r2SCAN+SOC run on Ta6V2Pd (space group Immm, no. 71), uniaxial strain ε = +0.5% along [010] finished: density of states within about 0.2 eV of the Fermi energy = 0.860 states/eV per atom
AM05 run on Hf2PtGe (space group P21/m, no. 11) finished: density of states within about 0.2 eV of the Fermi energy = 0.631 states/eV per atom
LAK run on Ta5Co (space group P4/mmm, no. 123) finished: density of states within about 0.2 eV of the Fermi energy = 0.898 states/eV per atom
SCAN+rVV10 run on dinickel boride (Ni2B) (space group I4/mcm, no. 140) finished: density of states within about 0.2 eV of the Fermi energy = 0.577 states/eV per atom
OFR2 run on BaCoSn3 (space group I4mm, no. 107) finished: density of states within about 0.2 eV of the Fermi energy = 0.533 states/eV per atom
WC run on HgSnZnSe3 (space group P3m1, no. 156) finished: density of states within about 0.2 eV of the Fermi energy = 0.215 states/eV per atom
r2SCAN run on PdTe5 (space group C2/m, no. 12), +1% (001) biaxial strain finished: density of states within about 0.2 eV of the Fermi energy = 0.132 states/eV per atom, total energy per atom referenced to zero strain = 0.864 meV/atom, avg. in-plane stress (+ = tension) = 0.500 GPa
rVV10 run on germanium(II) telluride (GeTe) (space group I4/mmm, no. 139) finished: density of states within about 0.2 eV of the Fermi energy = 0.163 states/eV per atom, average Fermi velocity = 7.624 10⁵ m/s
PBEsol run on Al2B3N3P2 (space group I-4m2) finished: density of states within about 0.2 eV of the Fermi energy = 0.198 states/eV per atom
PBEsol+SOC run on CeMn3B2 (space group P6/mmm, no. 191) finished: density of states within about 0.2 eV of the Fermi energy = 1.069 states/eV per atom, maximum site-projected spin moment = 1.444 μB, magnitude of the largest atomic orbital magnetic moment = 0.034 μB
r2SCAN run on Sr4Zn (space group I4/mmm, no. 139), -1.2% (100) biaxial strain finished: density of states within about 0.2 eV of the Fermi energy = 0.945 states/eV per atom, total energy per atom referenced to zero strain = 1.733 meV/atom, avg. in-plane stress (+ = tension) = -0.539 GPa
r2SCAN+rVV10 run on Ti3Cu (space group Pm-3m, no. 221) finished: density of states within about 0.2 eV of the Fermi energy = 1.596 states/eV per atom, average Fermi velocity = 1.623 10⁵ m/s
MS1 run on Ni2CuSn (space group Fm-3m) finished: density of states within about 0.2 eV of the Fermi energy = 0.518 states/eV per atom, average Fermi velocity = 6.502 10⁵ m/s
revTPSS run on IrMoO5 (space group Amm2) finished: density of states within about 0.2 eV of the Fermi energy = 0.254 states/eV per atom
HISS run on CaNiSi2 (space group R-3m, no. 166) finished: density of states within about 0.2 eV of the Fermi energy = 0.217 states/eV per atom, average Fermi velocity = 8.755 10⁵ m/s, ΔE (vs. Cmcm phase) = -25.30 meV/atom, Voigt-Reuss-Hill Poisson ratio ν_VRH = 0.253, aggregate compressional wave velocity V_P = 6.673 km/s, polycrystalline shear wave velocity = 3.837 km/s
PBEsol run on Ti3Ru2Mg3 (space group P-62m), on the lattice of Ti3Ru2In3 finished: density of states within about 0.2 eV of the Fermi energy = 0.892 states/eV per atom
r2SCAN run on CrFe3 (space group P63/mmc, no. 194) (remark: doubtful: it relaxed to a cell whose proportions differ from the given one's by over 8%) finished: density of states within about 0.2 eV of the Fermi energy = 0.878 states/eV per atom, spin polarisation near the Fermi level = -78.42 %, maximum site-projected spin moment = 3.326 μB
r2SCAN run on La4PSe3 (space group I4/mmm, no. 139), +1.5% (001) biaxial strain finished: density of states within about 0.2 eV of the Fermi energy = 0.507 states/eV per atom, total energy per atom referenced to zero strain = 7.452 meV/atom, avg. in-plane stress (+ = tension) = 2.658 GPa
r2SCAN run on Pt7Ag (space group Fm-3m, no. 225) finished: density of states within about 0.2 eV of the Fermi energy = 1.291 states/eV per atom
optB86b-vdW run on TaMo2Pt2Al4 (space group C222, no. 21), under 4 GPa pressure finished: density of states within about 0.2 eV of the Fermi energy = 0.780 states/eV per atom
PBEsol run on InBiS2 (space group C2/m, no. 12) finished: density of states within about 0.2 eV of the Fermi energy = 0.144 states/eV per atom
PBEsol run on TaMo2B2 (space group P4/mbm, no. 127), +1.6% (001) biaxial strain finished: density of states within about 0.2 eV of the Fermi energy = 0.541 states/eV per atom, avg. in-plane stress (+ = tension) = 9.136 GPa
HISS run on Cu3Au-type TiIr3, under 2 GPa pressure finished: density of states within about 0.2 eV of the Fermi energy = 0.407 states/eV per atom, average Fermi velocity = 6.246 10⁵ m/s
optPBE-vdW run on Ta5WCr4 (space group P4/mmm, no. 123), under 3 GPa pressure finished: density of states within about 0.2 eV of the Fermi energy = 0.937 states/eV per atom
HSE06 run on Ni5PdGe3 (space group Amm2) (remark: doubtful: it relaxed to a cell whose proportions differ from the given one's by over 8%) finished: density of states within about 0.2 eV of the Fermi energy = 0.189 states/eV per atom
LDA run on Mg2Ir2Ga3 (space group C2/m, no. 12), (001) in-plane biaxial strain of +2.4%, no out-of-plane cell relaxation finished: density of states within about 0.2 eV of the Fermi energy = 0.389 states/eV per atom
r2SCAN-L run on RuAg (space group Pm-3m, no. 221) finished: density of states within about 0.2 eV of the Fermi energy = 1.677 states/eV per atom, average Fermi velocity = 3.318 10⁵ m/s
HSE06 run on Hf4BP3 (space group Pm-3m, no. 221), under 4.5 GPa pressure finished: density of states within about 0.2 eV of the Fermi energy = 0.220 states/eV per atom
BLYP run on Ge3Sn4C3 (space group R3m) finished: density of states within about 0.2 eV of the Fermi energy = 0.325 states/eV per atom
PBEsol+SOC run on NbFe2Si (space group Fm-3m, no. 225) finished: density of states within about 0.2 eV of the Fermi energy = 0.743 states/eV per atom, maximum site-projected spin moment = 0.571 μB, magnitude of the largest atomic orbital magnetic moment = 0.009 μB
r2SCAN+D3(BJ) run on PtNb2Te6 (space group C2/m, no. 12) (remark: doubtful: the k-mesh, or the interpolation on it, may be too coarse) finished: density of states within about 0.2 eV of the Fermi energy = 0.497 states/eV per atom
OFR2 run on Nb6PdPt (space group Pm-3, no. 200) (remark: doubtful) finished: density of states within about 0.2 eV of the Fermi energy = 1.201 states/eV per atom